Li (elemental lithium) (space group Im3̄m), neutral vacancy, relative to the pure elements, supercell of 54 atoms by DFT-PBE (remark: doubtful: it includes the strain energy of another functional's geometry) => energy of formation 0.61 eV; vs observed: Li (bcc, Im-3m): vacancy formation energy 0.48 eV
CoNiSi₄ (space group P1̄), neutral nickel vacancy defect, relative to the pure elements, supercell of 36 atoms by DFT-PBE (remark: doubtful: it includes the strain energy of another functional's geometry) => energy of formation 2.15 eV
RuNiAl2 (space group P4/mmm), neutral Ru vacancy, 32-atom cell, from the pure elements by MACE-MPA-0 (machine-learned potential) => energy of formation 1.85 eV
NaCuSe (space group P4/nmm), neutral Cu vacancy, 24-atom cell, from the pure elements by DFT-PBE (remark: doubtful: it includes the strain energy of another functional's geometry) => energy of formation -0.21 eV
VTaNbC₃ (space group P1̄), neutral tantalum vacancy defect, relative to the pure elements, supercell of 24 atoms by DFT-PBEsol => energy of formation 5.11 eV
MgB₂TiO₆ (space group R3̄), neutral titanium on the magnesium site, relative to the pure elements, supercell of 40 atoms by SevenNet-l3i5 (machine-learned potential) => energy of formation 0.68 eV
TiNbO₄ (space group P4̄2₁m), neutral oxygen vacancy defect (next to 1 Nb and 2 Ti), relative to the pure elements, supercell of 24 atoms by DFT (LDA) => energy of formation 6.56 eV
ordered Ge₀.₅Si₂.₅N₄ (space group I4̄), neutral hydrogen interstitial, relative to the pure elements, supercell of 56 atoms by DFT-r2SCAN (remark: doubtful: a missing or small moment may come from starting with too little spin, or none) => energy of formation 3.33 eV